WC-type MoP (10-11)/cubic SrS (100) interface
functional: r²SCAN+rVV10
remark: this method failed a lab check: work of separation
separation work: 1.45 J/m²

orthorhombic InGaN2 (010) [wurtzite (10-10)]/hexagonal AlN (11-20)
functional: r²SCAN+rVV10 with HSE06 band edges
VBM of the film relative to the substrate: 0.723 eV
CBM of the film relative to the substrate: -3.33 eV